Q: What does PBEsol give for a (010)-oriented surface of Ti<sub>2</sub>NbHfC<sub>4</sub> in Cm, #8 (6.3 Å film)?
A: The calculated band gap is 0.00 eV.

Task: estimate the MVS result for Ag<sub>3</sub>IrY<sub>4</sub> in P4/mmm, #123.
Answer: calculated band gap 0.00 eV

Q: What does HISS give for a (11-20)-oriented surface of RhCsSe<sub>2</sub> in P-3m1, #164 (7.7 Å film)?
A: The calculated smallest direct gap is 1.642 eV.

Task: estimate the r2SCAN result for Ti substituting for Sc in ScNi2 in Fd-3m (1 in 8).
Answer: substitution energy 0.57 eV

Q: What does LDA give for Sr replacing Rb (Sr_Rb) in RbKCa2Sb2 in P4mm (1 out of 4)?
A: The calculated widest gap near the Fermi level is 1.309 eV and the calculated gap between filled and empty levels is 0.000 eV.

Task: estimate the LDA result for BaSrAgSbO6 in I-4 (remark: doubtful).
Answer: mean electron mass 1.56 electron masses

Q: What does r2SCAN+SOC give for the (10-10) surface of HfNiGa in P-62m (5.9 Å film) (remark: doubtful: it includes the strain energy of another functional's geometry)?
A: The surface energy is 2.42 J/m².

Task: estimate the SevenNet-0 (machine-learned potential) result for Co<sub>8</sub>Ti in I4/mmm, #139.
Answer: bulk modulus 140 GPa

Q: What does r2SCAN give for a (100)-oriented surface of CrCa<sub>2</sub>N<sub>3</sub> in P-1, #2 (9.4 Å film)?
A: The electron affinity is 1.75 eV.

Q: What does r2SCAN give for the (001) surface of Y6AuAg5 in P2/m (7.6 Å film)?
A: The mean distance to the nearest neighbour is 3.039 Å, the distance between the film's outermost nuclei is 5.034 Å and the shortest distance between two atoms is 2.975 Å.

Task: estimate the vdW-DF2 result for a neutral Ta antisite on the Na site (Ta<sub>Na</sub>) in TaSr<sub>3</sub>NaO<sub>6</sub> in R-3c, #167 (44-atom cell).
Answer: net spin moment of the cell 2 μB and largest spin moment on one atom 1.136 μB

Q: What does PBEsol give for a (111)-oriented surface of In<sub>2</sub>Sc<sub>6</sub>N in Fm-3m, #225 (10.3 Å film)?
A: The density of states within about 0.2 eV of the Fermi level is 1.173 states/eV per atom.